C16H15 (P-1) | r2SCAN+rVV10 | C11: 16.9 GPa | C12: 10.4 GPa | C13: 8.2 GPa | C22: 15.3 GPa | C23: 8.0 GPa | C33: 19.2 GPa
Ag2Pd6P (Fm-3m, No. 225) | r2SCAN meta-GGA | C11: 196 GPa | C12: 126 GPa | C44: 23.4 GPa